Crystal; Space group; Method; Result
Ca4MgAu5; P4/mmm; DFT (r2SCAN); bulk modulus B0 61 GPa
trigonal LiBaFeF6; P312; r2SCAN+U; "NN Fe–F separation 1.94 angstrom; NN Li–F separation 2.02 angstrom; NN Ba–F separation 2.61 angstrom"